| crystal | space group | case | observed | functional | remark | result |
|---|---|---|---|---|---|---|
| ordered Ge1.5Si1.5N4 | R3 | Hf replacing Si, 1 in 6 | - | PBE | - | lattice parameter a 9.597 Å; length of lattice vector c 5.855 Å; ⟨d_NN⟩ (dopant site, 4-fold coordination) 2.044 Å; change in average atomic volume 4.032 % |
| CdI2-type HfSe2 | - | sheet, 3 layers | - | PBE+D3(BJ) | - | valence band maximum below the vacuum level 5.44 eV |
| PbSSeSn | R3m | - | - | PET-OMAD-S (machine-learned potential) | - | K_0 53 GPa |
| ordered In0.5Ga0.5Sb(11-20) surface | P3m1 | 9.1 Å film | - | PBEsol | - | EA 3.90 eV |
| B4HfV | Immm | - | - | PET-OMAD-S (machine-learned potential) | - | ΔH_f -0.86 eV per atom |
| Cd2S3Zn(11-20) surface | P3m1 | 6.1 Å film | - | PBE | - | mean NN distance 2.404 Å; vertical distance between the film's topmost and bottommost nuclei 4.490 Å; minimum distance between any two atoms 2.275 Å |
| zinc-blende AlAs | F-43m | Si replacing Al, 1 in 16 | - | LDA | doubtful | net spin magnetization integrated over the cell 0.000 μ_B; largest atomic spin magnetic moment 0.000 μ_B |
| Na4S4Sn(001) surface | P-42_1c | 3.5 Å film | - | PBE | - | valence band maximum below the vacuum level 5.62 eV |
| B1 ClK(110) surface | - | 9.0 Å film | ClK (Fm-3m): surface energy = 0.11 J/m² (298 K) | PET-MAD-S 1.6+D3(BJ) (machine-learned potential) | - | surface formation energy 0.39 J/m² |
| Co2SiV(110) surface | Fm-3m | 8.0 Å film | - | RPBE | - | calculated band-gap energy 0.00 eV |
| ordered In0.25Ga0.75S | P3m1 | neutral missing In atom, 32-atom cell | - | r2SCAN | doubtful | net spin magnetization integrated over the cell 0.996 μ_B |
| Bi2Te3 | R-3m | - | a = 4.38, c = 30.6 Å (tellurobismuthite, natural mineral, trace Se, X-ray powder diffraction), density = 7.85 g/cm³ (rhombohedral) | PBE+D3(BJ) | - | lattice parameter a 4.389 Å; length of lattice vector c 30.18 Å; D_calc 7.924 g/cm^3; mean NN distance 3.105 Å; mean layer spacing 10.06 Å |
| Al5InSe3Te3 | - | sheet | - | MACE-MPA-0+D3(BJ) (machine-learned potential) | - | ΔH_f -0.40 eV per atom |
| hcp Cu(0001) surface | - | 10.5 Å film | - | PBE | doubtful | N(E) within ~0.2 eV of E_F 0.358 states/eV per atom |
| Sn3GeO8 | I-42m | - | - | rigid-ion Morse (force field) | - | V/N 11.2 Å³ per atom |
| Sc2InAl3Mg3O12 | Cm | - | - | SevenNet-0 (machine-learned potential) | - | K_0 155 GPa |
| CdPbTe2(11-20) surface | R-3m | 4.4 Å film | - | LDA | - | surface formation energy 0.28 J/m² |
| In5AlN6 | P3m1 | neutral O interstitial, 36-atom cell | - | PBE | - | maximum host-atom displacement Δr_max 0.666 Å |
| As2BaMoO8 | C2/m | - | - | PW91 | - | V/N 15.6 Å³ per atom |
| ordered Sr0.5Ca0.5F2(11-20) surface | R-3m | 4.0 Å film | - | HSE06@PBE | - | calculated direct gap E_g,dir 7.908 eV |
| Mg3O6Te | R-3 | N replacing O (site 1 of 2), 1 in 24 | - | r2SCAN | - | net spin magnetization integrated over the cell 1 μ_B; largest atomic spin magnetic moment 0.619 μ_B |
| BN | P-6m2 | sheet, 4 layers | - | vdW-DF-cx | - | cleavage energy 0.43 J/m² |
| C5Ta4Zr | R-3m | - | - | revPBE | - | N(E) within ~0.4 eV of E_F 0.291 states/eV per atom |
| 2H-WS2 | P63/mmc | Cl substituting for S, under +3% of biaxial strain in the (0001) plane, 1 in 16 | - | PBE+D3(BJ) | - | lattice parameter a 3.248 Å; length of lattice vector c 12.01 Å; ⟨d_NN⟩ (dopant site, 3-fold coordination) 2.541 Å; change in average atomic volume 0.018 % |